First-principles data

## Ca₈Pd₅AuZn₂ (No. 42), Fmm2-ordered, unlike-pair fraction 50%
r²SCAN+SOC results
remark: doubtful: it includes the strain energy of another functional's geometry
energy difference ΔE with respect to the Fmm2 arrangement having 33% dissimilar-atom pairs: 14.12 meV per atom